{"compound": "(100)-oriented AuNb4 surface", "space_group": "C2/m", "system": "20.2 Å thick layer", "method": "DFT-HSE06", "remark": "doubtful: it includes the strain energy of another functional's geometry", "surface energy σ [J/m^2]": 3.43}
{"compound": "(10-10)-oriented Ir2Ti3Zn3 surface", "space_group": "P-62m", "system": "12.0 Å thick layer", "method": "DFT-PBEsol", "surface energy σ [J/m^2]": 2.40}
{"compound": "(110)-oriented Ru5Si4Ta surface", "space_group": "P4/mmm", "system": "6.2 Å thick layer", "method": "r2SCAN+D3(BJ)-ATM+SOC", "remark": "doubtful: it includes the strain energy of another functional's geometry", "surface energy σ [J/m^2]": 2.35}
{"compound": "PdCu2Al", "space_group": "F-43m", "system": "(110) surface, 8.3 Å film", "method": "DFT-r2SCAN", "surface energy σ [J/m^2]": 1.52}
{"compound": "(101)-oriented Li4SSe surface", "space_group": "P4/mmm", "system": "13.4 Å thick layer", "method": "PET-OMat-S+D3(BJ) (machine-learned potential)", "surface energy σ [J/m^2]": 0.59}
{"compound": "(010)-oriented CoGe4La2Pt surface", "space_group": "Amm2", "system": "10.7 Å thick layer", "method": "DFT-HSE06", "remark": "doubtful: it includes the strain energy of another functional's geometry", "surface energy σ [J/m^2]": 1.35}
{"compound": "Mo3RuCo2Si3", "space_group": "P3m1", "system": "(11-20) surface, 5.9 Å film", "method": "DFT-HSE06", "remark": "doubtful: it includes the strain energy of another functional's geometry", "surface energy σ [J/m^2]": 2.38}
{"compound": "Sc3Cu", "space_group": "Pnma", "system": "(010) surface, 4.3 Å film", "method": "PET-OMat-S+D3(BJ) (machine-learned potential)", "remark": "doubtful", "surface energy σ [J/m^2]": 1.76}
{"compound": "Ag4TeSe5", "space_group": "I4/m", "system": "(110) surface, 18.5 Å film", "method": "r2SCAN+SOC", "remark": "doubtful: it includes the strain energy of another functional's geometry", "surface energy σ [J/m^2]": 0.41}
{"compound": "Li2ZnSi", "space_group": "P63/mmc", "system": "(0001) surface, 16.3 Å film", "method": "MS-PBEl", "remark": "doubtful: it includes the strain energy of another functional's geometry", "surface energy σ [J/m^2]": 0.38}
{"compound": "Zr8Bi", "space_group": "I4/mmm", "system": "(001) surface, 4.2 Å film", "method": "SevenNet-l3i5 (machine-learned potential)", "surface energy σ [J/m^2]": 0.99}
{"compound": "(100)-oriented IrSi3Tb surface", "space_group": "I4mm", "system": "8.3 Å thick layer", "method": "SevenNet-0 (machine-learned potential)", "surface energy σ [J/m^2]": 1.06}
{"compound": "CoPdNi2", "space_group": "P3m1", "system": "(11-20) surface, 5.1 Å film", "method": "MACE-MPA-0 (machine-learned potential)", "surface energy σ [J/m^2]": 1.91}
{"compound": "(010)-oriented AgAl5Co2Cu2 surface", "space_group": "Cm", "system": "4.0 Å thick layer", "method": "HSE12s", "remark": "doubtful: it includes the strain energy of another functional's geometry", "surface energy σ [J/m^2]": 1.45}
{"compound": "(101)-oriented Mg2ScY3 surface", "space_group": "P4/mmm", "system": "7.0 Å thick layer", "method": "r2SCAN+SOC", "remark": "doubtful: it includes the strain energy of another functional's geometry", "surface energy σ [J/m^2]": 1.05}
{"compound": "(110)-oriented CN2Nb2Ti surface", "space_group": "I4/mmm", "system": "4.3 Å thick layer", "method": "DFT-HSE06", "remark": "doubtful: it includes the strain energy of another functional's geometry", "surface energy σ [J/m^2]": 1.47}
{"compound": "(110)-oriented CaLa5 surface", "space_group": "P4/mmm", "system": "10.3 Å thick layer", "method": "DFT-PBEsol", "surface energy σ [J/m^2]": 0.81}
{"compound": "(100)-oriented Rh8Sn surface", "space_group": "I4/mmm", "system": "8.1 Å thick layer", "method": "LDA (VWN)", "remark": "doubtful: it includes the strain energy of another functional's geometry", "surface energy σ [J/m^2]": 2.78}
{"compound": "(11-20)-oriented CGaZr2 surface", "space_group": "R3m", "system": "9.9 Å thick layer", "method": "vdW-DF3-opt1", "remark": "doubtful: it includes the strain energy of another functional's geometry", "surface energy σ [J/m^2]": 2.04}
{"compound": "InGa2P2Sb", "space_group": "Imm2", "system": "(010) surface, 4.1 Å film", "method": "DFT-r2SCAN", "surface energy σ [J/m^2]": 0.52}
{"compound": "(001)-oriented BiInMg surface", "space_group": "Pnma", "system": "12.8 Å thick layer", "method": "WC", "remark": "doubtful: it includes the strain energy of another functional's geometry", "surface energy σ [J/m^2]": 0.68}
{"compound": "(010)-oriented CuRh5Y6 surface", "space_group": "Cmmm", "system": "14.3 Å thick layer", "method": "DFT-HSE06", "remark": "doubtful: it includes the strain energy of another functional's geometry", "surface energy σ [J/m^2]": 1.30}
{"compound": "(100)-oriented Hf4Rh3Ru surface", "space_group": "I4/mmm", "system": "11.3 Å thick layer", "method": "DFT-HSE06", "remark": "doubtful: it includes the strain energy of another functional's geometry", "surface energy σ [J/m^2]": 1.65}
{"compound": "(110)-oriented Mn surface", "space_group": "Pm-3n", "system": "8.5 Å thick layer", "method": "SOGGA", "remark": "doubtful: it includes the strain energy of another functional's geometry", "surface energy σ [J/m^2]": 3.78}